Calculated properties

When WPd₄Au (space group Pmmm) is calculated with r2SCAN meta-GGA, the real part of the relative permittivity at 633 nm is -4.3 and the ε2 at 633 nm is 31.
We ran r2SCAN meta-GGA on ScNiGe3 (space group Cmmm) and found that its real part of the relative permittivity at 633 nm is 2.1 and its ε2 at 633 nm is 27.
We ran r2SCAN meta-GGA on Co₂Pt₃Zn (space group P4/mmm) and found that its real part of the relative permittivity at 633 nm is -3.5 and its ε2 at 633 nm is 23.
We ran r2SCAN+rVV10 on MgXe₂ (space group P4/nmm) and found that its real part of the relative permittivity at 633 nm is -0.42 and its ε2 at 633 nm is 0.48.
We ran r2SCAN meta-GGA on Zr6ZnBi (space group Pm-3) and found that its real part of the relative permittivity at 633 nm is -7.0 and its ε2 at 633 nm is 22.
We ran r2SCAN meta-GGA on NiInGa₄ (space group P2₁/m) and found that its real part of the relative permittivity at 633 nm is -21 and its ε2 at 633 nm is 29.
When Ir2InSi (space group P2/m) is calculated with r2SCAN meta-GGA, the real part of the relative permittivity at 633 nm is 5.9 and the ε2 at 633 nm is 14.
When ScRu₂Ga (space group P4/mmm) is calculated with r2SCAN meta-GGA, the real part of the relative permittivity at 633 nm is 2.7 and the ε2 at 633 nm is 12.